{"compound": "MgZr2Pd9", "space_group": "P4/mmm", "method": "r2SCAN", "lattice parameter a [Å]": 3.985, "unit-cell parameter c [Å]": 11.91}
{"compound": "SrLaIr₄Ge₄ (strontium lanthanum iridium germanide)", "space_group": "P4/mmm, #123", "method": "r2SCAN", "lattice parameter a [Å]": 4.203, "unit-cell parameter c [Å]": 10.66}
{"compound": "monoclinic Ba₂BiTaO₆", "method": "r2SCAN", "lattice parameter a [Å]": 10.46, "unit-cell parameter b [Å]": 6.045, "unit-cell parameter c [Å]": 6.110}
{"compound": "La₂Au₄GaGe₃ (lanthanum gold gallium germanide)", "space_group": "P-4m2, #115", "system": "copper-for-gallium substitution, 1 in 4", "method": "r2SCAN", "lattice parameter a [Å]": 4.428, "unit-cell parameter c [Å]": 10.62, "avg. dopant–NN distance (4 neighbors) [Å]": 2.626, "per-atom volume change ΔV/V0 [%]": -0.448}
{"compound": "Zr₃TiRh₄ intermetallic", "space_group": "P4/mmm, #123", "method": "r2SCAN", "lattice parameter a [Å]": 3.141, "unit-cell parameter c [Å]": 13.68, "calculated density [g cm⁻³]": 9.020, "mean nearest-neighbour distance [Å]": 2.770, "minimum nearest-neighbour distance [Å]": 2.666}
{"compound": "2H-SnS2", "space_group": "P-3m1", "system": "Re substituting for Sn, 1 in 9", "method": "r²SCAN+rVV10", "lattice parameter a [Å]": 3.651, "unit-cell parameter c [Å]": 5.924, "avg. dopant–NN distance (6 neighbors) [Å]": 2.431, "per-atom volume change ΔV/V0 [%]": -1.213}
{"compound": "Na₃LuAs₂ (sodium lutetium arsenide)", "space_group": "C2/m, #12", "method": "PBEsol", "lattice parameter a [Å]": 7.919, "unit-cell parameter b [Å]": 4.576, "unit-cell parameter c [Å]": 7.112, "calculated density [g cm⁻³]": 5.074, "mean nearest-neighbour distance [Å]": 2.836, "average distance between Lu and its 6 nearest neighbours [Å]": 3.020}
{"compound": "Ti₃Pt₂Ga intermetallic", "space_group": "P4/mmm, #123", "system": "mercury-for-gallium substitution, 1 in 4", "method": "r2SCAN", "lattice parameter a [Å]": 2.820, "unit-cell parameter c [Å]": 11.74, "avg. dopant–NN distance (12 neighbors) [Å]": 2.844, "per-atom volume change ΔV/V0 [%]": 1.520}